| Compound | Case | Functional | Remark | Result |
|---|---|---|---|---|
| AlN | Sc dopant on an Al site neighboring an O dopant on a N site, net charge -1 e | r2SCAN | - | mean Bader charge per atom for 2 Al atoms lying 2.2 Å from the defect center 2.40 e; q_Bader(Al) for one atom 2.4 Å from the defect center 1.35 e; q_Bader(N) for one atom 2.5 Å from the defect center -2.29 e; q_Bader(Al) for one atom 2.5 Å from the defect center 2.42 e; mean Bader charge per atom for 2 N atoms lying 2.9 Å from the defect center -2.27 e; mean Bader charge per atom for 2 N atoms lying 3.1 Å from the defect center -2.38 e |
| Al₂O₃ (amorphous, 7.2 surface F per nm²) | surface Al atom (bonded to F and 4 O, and to C of the adsorbate; 1.7 Å below the adsorbate-free surface's top heavy atom) beside intact adsorbed Pt(MeCp)Me3, θ = 0.90 nm⁻² | r²SCAN on r²SCAN+rVV10 geometries | one small patch, and a learned potential made the glass; the surface is metastable, as it has a lower form | initial-state Bader charge of Al (no core hole) 2.50 e; atoms-in-molecules (AIM) charge on Al with the core vacancy present and its charge counted 2.76 e |